First-principles data

According to r2SCAN, Nb6NiCu [I4/mmm] has an electronic DOS in a window of about ±0.2 eV centered on the Fermi energy of 1.001 states/eV per atom. According to MS0, the neutral Nb(Ta) defect in ordered Ta₀.₁₂₅Nb₀.₈₇₅ [I4/mmm] (32-atom supercell, Ta-rich conditions) (remark: doubtful: it includes the strain energy of another functional's geometry) has a ΔEf of 0.0 eV.